DFT results

crystal  system  functional  remark  result
surface-fluorinated wurtzite ZnO(101̄0), θ(F) = 11.9 nm⁻²  ligand transfer F* + CF3COOH → CF3COO* + HF, which hands CF3COO to a top Zn atom (originally bonded to 4 F and 1 O), 1.34 nm² supercell  r²SCAN+rVV10  the saddle may be that of another motion; the surface is metastable, as it has a lower form  Bader charge of the reacting F atom at the transition state -0.75 e; Bader charge of the reacting H atom at the transition state 0.72 e
ZnF2(110)  ligand transfer F* + B(CH3)3 → CH3* + BF(CH3)2, which hands CH3 to a top Zn atom (originally bonded to 5 F), 1.65 nm² cell  r²SCAN+rVV10  -  Bader charge of the reacting F atom at the transition state -0.84 e; Bader charge of the reacting B atom at the transition state 2.05 e; Bader charge of the reacting C atom at the transition state -0.54 e